DFT results

[DFT-PBEsol] Cs2 Li1 S4 V1 [No. 70], (100) surface, 7.3 Å slab: electron affinity χ = 3.85 eV
[PET-OMat-S (machine-learned potential)] ordered Sn₀.₅Ge₁.₅Pb [No. 119]: cell volume per atom = 32.3 A^3/atom
[DFT-PBEsol] ordered InSe₀.₅S₀.₅ [No. 31], (100) surface, 6.0 Å slab: mean distance to the closest neighbouring atom = 2.496 Å, slab thickness between the outermost nuclei = 4.419 Å, shortest interatomic distance = 2.359 Å
[DFT-PBE] ordered WGe₀.₅Si₁.₅ [No. 38], neutral Ge on the Si site (Ge_Si) (next to 3 Ge, 2 Si and 5 W), 36-atom simulation cell: electronic density of states near the Fermi level (within about 0.4 eV) = 0.179 states/eV per atom
[DFT-PBEsol] ordered MnP₀.₅As₀.₅ [No. 26]: cell volume per atom = 12.7 A^3/atom
[DFT-PBEsol] Zr2SiGe [Pmn21], (100) surface, 7.6 Å film: work function φ = 3.59 eV
[optB88-vdW] Bi2 S3 Sb2 Te3, two-dimensional crystal (remark: doubtful): electron affinity χ = 5.36 eV
[PW91] tetragonal BaFe2As2 [I4/mmm], (101) surface, 3.8 Å film (remark: doubtful: it includes the strain energy of another functional's geometry): surface formation energy = 1.09 J m⁻²
[r2SCAN+D3(BJ)] In1 Te1 [No. 194], two-dimensional crystal, 2 ML: E_vac − E_VBM = 5.30 eV
[DFT-PBE] InAlO3 [R32]: CBM effective mass = 0.25 m₀
[PBEsol+D3] ordered Sb₂Se₀.₅S₂.₅ [No. 8]: cell volume per atom = 23.6 A^3/atom
[DFT-PBE] C3 Hf2 Ti1 [No. 164], neutral vacancy on the C sublattice (V_C) (next to 6 Hf), 24-atom supercell, referenced to the pure elements (remark: doubtful: it includes the strain energy of another functional's geometry): E_f = 1.39 eV
[DFT-PBEsol] Ca1 F6 Rb2 Zn1 [No. 123], neutral vacancy on the F sublattice (V_F) (next to 1 Zn), 30-atom simulation cell: max. displacement of host atoms = 0.172 Å
[vdW-DF2] barite-type BaSeO₄, (100) surface, 13.7 Å slab: E_vac − E_VBM = 5.76 eV
[DFT-PBEsol] Al2PSb [P-4m2], Si substituting for Sb, 1 in 8: substitution energy = 0.96 eV
[DFT-HSE06] 1T-HfS₂, two-dimensional crystal, 2 ML: calculated band-gap energy = 1.94 eV [experimental value: bulk HfS2 (P-3m1): band gap = 1.96 eV]